Calculated properties

- Mg4Co7Sb6 (No. 229): r2SCAN number of 3d electrons per cobalt atom in filled states 8.1, band center ε_3d − E_F of occupied Co states -1.66 eV, number of 5s electrons per antimony atom in filled states 1.7, band center ε_5s − E_F of occupied Sb states -10.23 eV, number of 5p electrons per antimony atom in filled states 3.9, band center ε_5p − E_F of occupied Sb states -4.08 eV
- NaPdUSe3 (No. 63): r2SCAN V/N 24.1 Å³/atom
- TlEuS2 (No. 166): r2SCAN+rVV10 unscreened Drude ħω_p 1.14 eV, lowest principal unscreened plasma frequency 0.62 eV, lowest plasmon energy 1.22 eV, photon-energy span of the clear window above the plasmon 0.00 eV, solar absorptance at zero transmittance 74 %, daylight transmission at 10 nm thickness 85 %
- ScNiGa (No. 62): r2SCAN number of 3d electrons per scandium atom in filled states 1.8, band center ε_3d − E_F of occupied Sc states -2.05 eV, number of 3d electrons per nickel atom in filled states 8.9, band center ε_3d − E_F of occupied Ni states -2.04 eV, number of 4s electrons per gallium atom in filled states 1.3, band center ε_4s − E_F of occupied Ga states -6.84 eV
- WPt9Zn2 (No. 123): r2SCAN Pt–Zn nearest-neighbor distance 2.70 Å, distance between nearest platinum atoms 2.74 Å, W–Pt nearest-neighbor distance 2.74 Å
- HoMnO3 (No. 185): r2SCAN+U Curie–Weiss temperature excluding 4f moments -118 K
- C18H34B2FeN2 (No. 2): r2SCAN+rVV10 number of 2p electrons per boron atom in filled states 2.2, centroid of the occupied B 2p PDOS (E_VBM = 0) -3.52 eV, number of 2p electrons per carbon atom in filled states 3.0, centroid of the occupied C 2p PDOS (E_VBM = 0) -5.85 eV
- PdPtCuGa (No. 47): r2SCAN Fermi-level density of states g(E_F) in the presence of SOC 0.18 per eV per atom